DFT results

With DFT-r2SCAN, we obtain for Tm3NdS6 [P21/m, No. 11] an enthalpy of formation of -2.42 eV per atom. With DFT-PBEsol, we obtain for CaMgCu2Al2 [Cmmm] an enthalpy of formation of -0.23 eV per atom. With DFT-r2SCAN, we obtain for Ba3IrO6 [P21/c] an enthalpy of formation of -2.23 eV per atom. With DFT-r2SCAN, we obtain for Y2MgBe2Si2O10 [P21] an enthalpy of formation of -3.25 eV per atom. With DFT-r2SCAN, we obtain for TlNbB [Cmcm, No. 63] an enthalpy of formation of -0.23 eV per atom. Calculations on Cu2SiSe3 [P21/c, No. 14] with r2SCAN+rVV10 yield an enthalpy of formation of -0.29 eV per atom. Calculations on SnMgLi2Se4 [Aem2, No. 39] with r2SCAN+rVV10 yield an enthalpy of formation of -1.08 eV per atom. With r2SCANh, we obtain for PbCu8Si3Se12 [P1] an enthalpy of formation of -0.37 eV per atom.